We ran DFT-r2SCAN on a Sr₂HoOsO₆(121) slab [I4/m, tetragonal] (remark: may be polar) and found that its surface energy γ is 1.50 J m-2.
When La₃GaO [Pm3̄m, cubic] is calculated with DFT-r2SCAN, the total magnetic moment per atom is 0.00 μB per atom.